DFT results

With r²SCAN, we obtain for Sc2CI (P6_3/mmc, No. 194) a line resistivity at 8 nm linewidth and 300 K (square cross-section, r2SCAN) of 67.0 micro-ohm cm.
Calculations on ScNiSn (Pnma) with r²SCAN yield a line resistivity at 8 nm linewidth and 300 K (square cross-section, r2SCAN) of 37.3 micro-ohm cm.
With r²SCAN, we obtain for KRh2As2 (I4/mmm, No. 139) a line resistivity at 8 nm linewidth and 300 K (square cross-section, r2SCAN) of 32.7 micro-ohm cm.
Calculations on SrLaPt2Sb2 (P6_3/mmc, No. 194) with r²SCAN yield a line resistivity at 8 nm linewidth and 300 K (square cross-section, r2SCAN) of 39.8 micro-ohm cm.